First-principles data

Formula  Space group  System  Method  Density of states N(E) averaged over approximately E_F ± 0.4 eV [states/eV per atom]  ΔE vs. the undeformed cell [meV/atom]  Axial stress under uniaxial loading (tensile positive) [GPa]
HfTaMoC3  P-3m1  -2.25% uniaxial strain along [11-20], other dimensions held  DFT (r2SCAN)  0.324  10.91  -13.96